Simulation summary

Calculations on interstitial H (charge +1; 3.9 Å into the orthorhombic Hf0.5Zr0.5O2 from the interface; nearest its centre are H at 0.0 Å, O at 1.0 Å and O at 2.1 Å) in a stack of orthorhombic Hf0.5Zr0.5O2(100)/amorphous SiO2 stack with PBEsol on HSE06 geometries (remark: atoms' shifts narrowly missed their lab check; one small model of the interface; the alloy is an ordered stand-in) yield an initial-state Hf 4f binding-energy shift caused by the defect (one atom 2.5 Å from the defect's centre) of 0.20 eV, an initial-state O 1s binding-energy shift caused by the defect (mean over 2 atoms 2.6 Å from the defect's centre) of 0.18 eV, an initial-state Hf 4f binding-energy shift caused by the defect (mean over 2 atoms 2.7 Å from the defect's centre) of 0.17 eV, an initial-state Zr 3d binding-energy shift caused by the defect (one atom 2.8 Å from the defect's centre) of 0.19 eV, an initial-state Hf 4f binding-energy shift caused by the defect (one atom 2.8 Å from the defect's centre) of 0.19 eV and an initial-state O 1s binding-energy shift caused by the defect (one atom 2.9 Å from the defect's centre) of 0.11 eV.